Simulation summary

HSE06 on r2SCAN geometries run on a-InGaZnO4 (cooling rate 270 K/ps), In atom (bonded to 5 O; to 6 O without the defect; 2.64 Å from the defect) at an O vacancy (charge +2; the missing O was bonded to 2 In and 1 Zn; nearest metals Zn at 2.0 Å, In at 2.0 Å, In at 2.6 Å, Ga at 3.1 Å and Ga at 3.2 Å) (remark: such values missed their lab check, which had only other elements; a learned potential made the glass) finished: ¹¹⁵In NMR quadrupolar coupling parameter C_Q = 184 MHz